DFT results

According to r²SCAN, monoclinic strontium gallium oxide (SrGaO) (P21/m) has a density of 5.38 g/cm³, an energy above competing phases of 157 meV/atom, a cohesive energy of 4.34 eV/atom and a states at Fermi level of 0.08 per eV per atom.
According to r²SCAN, orthorhombic Co2Ni intermetallic (Cmcm) has a shear modulus of 104 GPa and a Young's modulus of 270 GPa.
According to r²SCAN+rVV10, monoclinic GeSe3 (P21/c) has a volume of 27.6 Å³ per atom.
According to r²SCAN, trigonal KTiC2N4 (P-3m1) (remark: the magnetic order is undecided) has a net magnetic moment of 0.12 μB per atom.
At the r²SCAN level, hexagonal tungsten molybdenum rhenium carbide (WMo6Re2C9) (P-6m2) shows a volume of 10.2 Å³ per atom.
According to r²SCAN+U, AgFeF5 (C2/c) has a volume of 14.2 Å³ per atom.
According to r²SCAN, orthorhombic titanium ruthenium oxide (Ti2RuO6) (Cmmm) has a volume of 10.5 Å³ per atom.
At the r²SCAN level, the (111) surface of monoclinic scandium titanium oxide (Sc2Ti2O7) (C2/m) shows a surface energy of 1.03 J/m².
At the r²SCAN+rVV10 level, rhombohedral yttrium tantalum palladium sulfide (Y2TaPdS6) (R-3m) shows a density of 5.04 g/cm³, an energy above competing phases of 296 meV/atom, a cohesive energy of 5.37 eV/atom and a states at Fermi level of 0.42 per eV per atom.
At the r²SCAN+rVV10 level, rhombohedral Si2CO2 (R3m) shows a formation energy of -1.54 eV per atom.
According to r²SCAN+DMFT at 600 K with a fixed double counting, tetragonal Li3Co2Pt7Ga4 intermetallic (P4/nmm) (double counting: fixed, bands: r2scan, kelvin: 600) has a magnetic ions' share of the states at the poorer edge of the gap by DMFT, taken as 0 if there is no gap or a wide band sets it of 0.00 %.
At the derived from diffusion Monte Carlo on cohesion (with LDA's fixed nodes) and from the RPA on formation and cohesion (on r²SCAN's orbitals) level, rhombohedral Al2BaSb2O7 (R32) shows a shortfall of the RPA's cohesive energy of 0.25 eV per atom.
At the r²SCAN+U level, orthorhombic titanium vanadium oxide (TiV2O4) (Imma) shows a density of 4.53 g/cm³ and an energy above competing phases of 31 meV/atom.
At the r²SCAN level, trigonal tantalum tungsten nitride (TaW2N5) (P31m) shows a formation energy of -0.70 eV per atom.
According to diffusion Monte Carlo on cohesion (with LDA's fixed nodes), triclinic Sc2Sr2B4O11 (P-1) has a cohesive energy by diffusion Monte Carlo of 6.64 eV per atom.
According to the RPA on formation and cohesion (on r²SCAN's orbitals), BaSrYNbO6 (F-43m) has a cohesive energy by the RPA of 6.27 eV per atom and a formation energy by the RPA of -3.34 eV per atom.
According to r²SCAN+rVV10, tetragonal copper tin oxide (Cu3Sn2O5) (P4/nmm) has a net magnetic moment of 0.00 μB per atom.
At the r²SCAN+rVV10 level, orthorhombic lanthanum indium gallium oxide (LaInGa2O6) (Ibca) shows a volume of 12.6 Å³ per atom.
According to r²SCAN+rVV10, C2SO4F4 (P21/c) has a formation energy of -1.44 eV per atom.
According to r²SCAN, hexagonal ZrB2P2 (P-6m2) has a volume of 13.2 Å³ per atom.
According to r²SCAN+U, monoclinic nickel gold zirconium oxide (NiAu2ZrO4) (Pm) has a formation energy of -1.73 eV per atom.
At the r²SCAN+U+rVV10 level, monoclinic chromium tin fluoride (CrSnF7) (P21) shows a net magnetic moment of 0.00 μB per atom.
According to r²SCAN, tetragonal Mn2SiO5 (I41/a) has a density of 4.10 g/cm³, an energy above competing phases of 78 meV/atom and a cohesive energy of 5.52 eV/atom.
According to r²SCAN+rVV10, HfSn2O6 (Pmn21) has a formation energy of -2.57 eV per atom.